Simulation summary

rev-vdW-DF2//r²SCAN+rVV10 run on amorphous Si3N4 with 4.3×10¹⁴ cm⁻² NH2 and 4.3×10¹⁴ cm⁻² NH, reaction N-H* + HfCp2Me2 → N-Hf(C5H5)2Me* + CH4 (HfCp2Me2 = bis(cyclopentadienyl)dimethylhafnium) at a full inhibitor layer of acetylacetone (enol) (bound by Hacac + NH2* → C5H7O2* + NH3; 3.4 per nm²), cell footprint 1.16 nm² (remark: not checked against measurements; from a constrained structure, not a true saddle; its edge-sharing tetrahedra may be unusually reactive; one patch of a glass that a learned potential made; the slab has a lower form) finished: transition-state energy (relative to the separated reactants) = 7.51 eV, activation barrier (from the adsorbed state) = 8.18 eV, shift of the transition-state energy by the inhibitor (inhibited less uninhibited surface, each at its best site) = 7.34 eV
HSE06 on r²SCAN+rVV10 geometries run on wurtzite-structure Al0.75Sc0.25N with 8.33% of its cation sites occupied by Y, Al32Sc12Y4N48 SQS (one configuration), (0001) film strained biaxially by -1%, homogeneous +P to -P or reverse switching through the layered hexagonal structure finished: calculated band gap (at the transition state) = 2.6 eV
transition-state theory on r²SCAN+rVV10 run on a-SiO2 (4.1 OH/nm²), tetrakis(tert-butoxo)hafnium adsorbed on a full inhibitor layer of trimethoxy(propyl)silane (bound by Si(nPr)(OMe)3 + H* → SiC5H13O2* + CH4O; 2.8 per nm²), less one molecule per cell,, cell footprint 1.45 nm² (remark: not checked against measurements; crowded by its periodic images; one patch of a glass that a learned potential made; the slab has a lower form; with estimated vibrations) finished: Arrhenius activation energy of molecular desorption (250 °C) = 0.90 eV, log10 of the prefactor of molecular desorption in s⁻¹ (250 °C) = 20.8, log10 of the rate constant of molecular desorption in s⁻¹ (150 °C) = 10.1, log10 of the rate constant of molecular desorption in s⁻¹ (250 °C) = 12.2
rev-vdW-DF2 run on Ta2N [P-31m] (remark: not checked against measurements) finished: harmonic free energy of formation at 200 °C (from solid Ta and N2 gas at 1 bar) = -0.841 eV/atom, harmonic free energy of formation at 300 °C (from solid Ta and N2 gas at 1 bar) = -0.806 eV/atom, harmonic free energy of formation at 400 °C (from solid Ta and N2 gas at 1 bar) = -0.771 eV/atom
DFT-PBEsol run on Si(111), with one H on each top Si atom, band of the Si-H stretch of SiH bonded to three Si (9 modes per cell), 1.2 nm² cell (remark: not checked against measurements; rough, from few k-points) finished: infrared intensity (per cell, summed over both in-plane directions) = 0.0 km/mol
HSE06 (relaxed in HSE06) run on water molecule taken up intact or as two OH groups by an amorphous oxide of indium, gallium and zinc in the atomic ratio 1:3:6, at a site beside a void where it rests at charge 0 as two hydroxyls, with O bonded to Ga at 1.94 Å, Zn at 1.97 Å, Zn at 2.25 Å, and O bonded to Zn at 1.95 Å, Zn at 1.97 Å, Fermi level at the conduction band minimum, against water vapour (remark: a learned potential made the glass; not checked against measurements, and a related check on crystals missed; without dispersion; one site in one model) finished: formation energy (charge 0) = -0.60 eV
HSE06-D3(BJ)//r²SCAN+rVV10 run on fluorinated β-Ga2O3(010), with 11.6 F per nm², reaction Ga* + CH3CN(g) → Ga(CH3CN)* at a top Ga atom (originally bonded to 3 F and 2 O), 1.37 nm² cell (remark: not checked against measurements; the surface is metastable, as it has a lower form) finished: reaction energy of the ligand's uptake = -1.50 eV
optB88-vdW//rev-vdW-DF2 run on reaction CH2CH(O)CHCH* + O* → CH2CH(O)CHC* + OH* on the Ir(111) surface (remark: the same calculation in rev-vdW-DF2 missed its lab check) finished: activation barrier from the separately adsorbed reactants = 1.23 eV
scalar-relativistic ωB97M-V run on two-atom system of uncharged V and Rh in free space, lowest electronic state found, head-on collision, vs. center-of-mass energy (remark: not checked against measurements) finished: distance of closest approach (at 1000 eV) = 0.595 Å, distance of closest approach (at 3000 eV) = 0.4114 Å
PBEsol at r²SCAN's lattice run on InGaZnO4 (indium gallium zinc oxide) [P2/m], aluminum incorporated on the zinc sublattice adjacent to a native oxygen interstitial, row-type Ga/Zn arrangement, net charge: +1, defect symmetry: C1 finished: bond length O-O (at the defect) = 1.447 Å, mean distance from Al to 4 O neighbours (for the defect's Al) = 1.841 Å
scalar-relativistic PBE0 run on two-atom system of uncharged Ru and Lu in free space, lowest-energy state found, classical scattering from the repulsive branch, as a function of c.m. collision energy (remark: not checked against measurements) finished: momentum-transfer cross section (at 100 eV) = 4.58 Å², momentum-transfer cross section (at 300 eV) = 3.12 Å², momentum-transfer cross section (at 1000 eV) = 1.87 Å², momentum-transfer cross section (at 3000 eV) = 1.06 Å²
RPBE run on Zn at the Σ3 (111)[1-10] symmetric tilt grain boundary in bcc Mo, one solute atom per 0.69 nm² (remark: only its sign in r2SCAN was checked against measurements) finished: Rice-Wang change in the work of separation per solute atom (negative if embrittling) (solute at its most stable site on either fracture surface) = -0.92 eV
r²SCAN+rVV10//rev-vdW-DF2 run on CH3NCCH2 adsorbed on Ru/Si-terminated CsCl-type RuSi(110) (remark: the same calculation in rev-vdW-DF2 missed its lab check on binding energies) finished: harmonic free energy of adsorption at 10 Pa (200 °C) = -0.57 eV, harmonic free energy of adsorption at 10 Pa (300 °C) = -0.27 eV, harmonic free energy of adsorption at 10 Pa (400 °C) = 0.03 eV
DFT-r2SCAN run on O vacancy with added 2 F near the interface of SiO2 on the polar faces of 4H-SiC, 0.9 Å into a-SiO2 from interface 1, SiO2/4H-SiC(0001) (Si face) (remark: one site in one model; not checked against measurements) finished: binding energy (positive if bound) relative to 2 free F atoms (charge 0 before and after) = 9.60 eV, binding energy (positive if bound) relative to 2 free F atoms (Fermi level at the VBM of 4H-SiC) = 9.60 eV, binding energy (positive if bound) relative to 2 free F atoms (Fermi level at mid-gap of 4H-SiC) = 9.60 eV, binding energy (positive if bound) relative to 2 free F atoms (Fermi level at the CBM of 4H-SiC) = 9.60 eV
r²SCAN-D4//PBE0-D3(BJ) run on gas-phase reaction BH3(thf) → BH3 + THF, thf: tetrahydrofuran (remark: this method missed its lab check) finished: bond dissociation enthalpy at 298 K = 92.5 kJ/mol
rev-vdW-DF2 with HSE06 band edges run on hexagonal BN, oxygen interstitial, Δμ_i = 0 for all elements, relative to the elemental phases (remark: a lower state may be missing; not checked against measurements) finished: formation energy with Fermi level in mid gap = 0.90 eV, most stable charge with Fermi level in mid gap = -2 e